DFT results

compound & space group & method & energy of mixing from Ga3AlN2P2 and Ga3AlN2As2 in the Cmm2 structure [meV/atom] \\
\hline
Ga$_{3}$AlN$_{2}$AsP & Cm & DFT (LDA) & 4.540 \\